Computed values

compound	space group	method	result
GeNb12Sn3	Pmmm	r²SCAN	lightness in the CIE L*a*b* color space 79; CIELAB a* 0.00; CIELAB yellow-blue coordinate b* 2; CIELAB chroma C* 2
CuFeBr2Cl2	C2	r2SCAN+U+rVV10	d_NN(Fe–Cl) 2.23 angstrom; d_NN(Cu–Cl) 2.28 angstrom; d_NN(Fe–Br) 2.37 angstrom
α-BiClO3Se	-	r²SCAN	hole effective mass along [010] 7.0 m0; hole effective mass along c 8.1 m0; hole effective mass along the a axis 15 m0
Al5Ba3SnSr2	P-6m2	r²SCAN	maximum ρλ over the transport axes 67.2 ×10⁻¹⁶ Ω m²
Ba3Bi2O9Ru	P-1	r²SCAN	mean Ba Bader volume 23.3 Å³; mean Bi Bader volume 15.2 Å³; mean Ru Bader volume 9.9 Å³; mean O Bader volume 13.9 Å³
C14H14N4O2	P21/c	r2SCAN+rVV10	formation energy per atom -0.2 eV per atom
CeSe4Zr	C2/m	r2SCAN+rVV10	hole mass 8° off the bc-plane normal 0.82 m0; m* of holes at 8° from the c-axis 2.2 m0; hole effective mass along [010] 2.4 m0
AgAsO3	R-3	r²SCAN	density of states effective mass for electrons 0.28 m0; conduction band effective density of states N_c at 300 K 3.8e+18 cm⁻³; gap to the next-higher conduction band 3.63 eV; m_h 1.8 m0; density of states effective mass of holes 7.9 m0; valence band effective density of states N_v at 300 K 5.6e+20 cm⁻³
CaSc2Ga4	Immm	r²SCAN	width of the hyperbolic frequency range 0.00 eV; avg. Im ε_inter for λ from 800 to 2500 nm 25
CrO7P2	C2	r2SCAN+U	d_NN(P–O) 1.51 angstrom; d_NN(Cr–O) 1.88 angstrom
CaRhSr3	Ima2	r²SCAN	absorption cross section per unit volume of a small sphere in water from 400 to 700 nm 40 μm²/μm³; absorption cross section per unit volume of a small sphere in water from 700 to 1350 nm 8.7 μm²/μm³
AgSe6Ti3	R-3	r²SCAN	avg. Im ε_inter for λ from 800 to 2500 nm 12
Ba4O12RhTi3	P3m1	r²SCAN	magnetization M 0.1 Bohr magnetons per atom
Cu7Pd4Pt	P-3m1	r²SCAN	density of states at the Fermi energy 0.42 per eV per atom
AgCu4Hf	F-43m	r²SCAN	G 73.3 GPa; modulus of elasticity 191 GPa; Poisson's coefficient ν 0.30; calculated density 10.9 g/cc; B 159 GPa; Ranganathan–Ostoja-Starzewski anisotropy index 0.05
BrKORb2	P4/mmm	r2SCAN+rVV10	formation energy per atom -1.5 eV per atom